DFT results

silanol-terminated SiO2(101) in the α-cristobalite structure, αOH = 4.9 OH/nm² (single silanols only), reaction O-Zr(C5H5)(NMe2)2* + H2O + H2O → O-Zr(C5H5)(NMe2)(OH)* + HNMe2 + H2O (co-reactant's ligand exchange; following O-H* + ZrCp(NMe2)3 → O-Zr(C5H5)(NMe2)2* + HNMe2; the grafted Zr is bonded to one O of the surface), surface cell area 1.63 nm² by r2SCAN+rVV10 → zero-point vibrational contribution to the activation energy out of the adsorbed precursor state -0.15 eV, ΔE_ZPE of the TS with respect to the separated reactants 0.11 eV, zero-point correction to the co-adsorption energy of both molecules before reaction 0.26 eV, ZPE(separated products) − ZPE(separated reactants) 0.04 eV
the gas-phase reaction MoOBr3 + SiH4 → Mo(O)HBr2 + SiH3Br by PBE0-D3(BJ) → magnitude of the imaginary vibrational frequency at the first-order saddle point 256 cm^-1, d(Si-H) of the breaking bond in the transition state 1.719 Å, d(Mo-Br) of the breaking bond in the transition state 2.561 Å, dTS(Mo-H), forming bond 1.779 Å, dTS(Br-Si), forming bond 2.546 Å
rutile phase of TiO2, orthorhombic Imma film, (110) orientation, biaxial strain of +1% by r2SCAN+rVV10 (remark: not checked against measurements; its symmetry isn't settled) → average Ti–ligand bond length 1.958 Å, smallest nearest-neighbor distance around Ti 1.887 Å, Ti-site ECoN 5.9, largest deviation of Ti from its ideal lattice site 0.12 Å, largest deviation of O from its ideal lattice site 0.01 Å
the gas-phase reaction Hf(CH3O)3Cp + C6H5OH → Hf(OC6H5)(CH3O)3 + CpH, second reactant: a molecular model of a phenolic hydroxyl; surface modeled: an oxidised carbon mask, or a resist by transition-state theory with Eckart tunneling on PBE0-D3(BJ)//ωB97X-D3(BJ) (remark: not checked against measurements; part of the path wasn't followed, so the barrier may be higher) → log10 of the bimolecular rate constant in cm³/(molecule·s) at 100 °C (high-pressure limit) -22.6, log10 of the bimolecular rate constant in cm³/(molecule·s) at 200 °C (high-pressure limit) -21.3, log10 of the bimolecular rate constant in cm³/(molecule·s) at 300 °C (high-pressure limit) -20.5, log10 of the bimolecular rate constant in cm³/(molecule·s) at 400 °C (high-pressure limit) -19.8